- La-doped, O-deficient tetragonal ZrO2 (P42/nmc) with La on 6.25% of cation sites and compensating vacancies on 1.56% of O sites, ε_xx = ε_yy = 0% referred to the polar phase's (111) plane, this phase's own lowest-energy orientation, one SQS realization, Zr30La2O63: r2SCAN meta-GGA (remark: not checked against measurements) theoretical band-gap energy (counting any defect levels) 4.42 eV
- GaN with dual cation substitution by Zn (12.5%) and Sn (12.5%) in the layered-hexagonal (h-BN-type) phase, layers held planar, cell and ions relaxed to zero stress, single Ga36Zn6Sn6N48 SQS cell: r²SCAN+rVV10 (remark: the same calculation in HSE06 missed its lab check) theoretical band-gap energy (counting any defect levels) 0.79 eV
- Sr/Ta co-substituted Pca2₁ ZrO2 (Sr on 6.25% of cation sites, Ta on 12.5% of cation sites), no applied stress, one quasirandom Zr26Ta4Sr2O64 supercell, single-domain homogeneous reversal by way of the T phase (P4_2/nmc): HSE06 on r²SCAN+rVV10 geometries (remark: the tetragonal structure is distorted) theoretical band-gap energy (at the transition state) 5.20 eV
- (011) boundary between two Pca21 Hf0.5Zr0.5O2 domains whose polarizations differ by 90° and meet head to tail, a twin that exchanges b and c, by the operation (a,c,b), cations ordered in planes that alternate along a: r²SCAN+rVV10 (remark: not checked against measurements) theoretical band-gap energy (of a single domain, on the supercell's k-mesh) 4.59 eV, theoretical band-gap energy (with the walls, on the supercell's k-mesh) 4.53 eV, upward shift of the valence band top from its single-domain position 0.05 eV, conduction band edge relative to a single domain's -0.01 eV, size of the potential step across the wall 0.20 eV
- layered hexagonal (held flat) AlN with Mg on 8.33% of the cation sites and Ge on 8.33% of the cation sites, stress-free, one quasi-random Al40Mg4Ge4N48 cell: r²SCAN+rVV10 (remark: the same calculation in HSE06 missed its lab check) theoretical band-gap energy (counting any defect levels) 2.89 eV
- Mg:Hf0.5Zr0.5O2 in the antipolar Pbca phase, 3.12 cation% Mg, with compensating V_O on 1.56% of O sites, ε_xx = ε_yy = +3% referred to the polar phase's (001) plane, this phase's own lowest-energy orientation, one SQS realization, Zr16Hf15MgO63: DFT-LDA (remark: not checked against measurements) theoretical band-gap energy (counting any defect levels) 3.76 eV
- antipolar orthorhombic (Pbca) HfO2 co-doped with 6.25 cat.% Sc and 6.25 cat.% P, cell and ions relaxed to zero stress, single Hf28Sc2P2O64 SQS cell: HSE06 on r²SCAN+rVV10 geometries (remark: not checked against measurements) theoretical band-gap energy (counting any defect levels) 5.45 eV
- lithium and scandium co-doped ZnO, rocksalt phase, at 8.33% and 8.33% of the cation sites, respectively, cell and ions relaxed to zero stress, single Zn40Li4Sc4O48 SQS cell: r2SCAN meta-GGA (remark: the same calculation in HSE06 missed its lab check) theoretical band-gap energy (counting any defect levels) 2.08 eV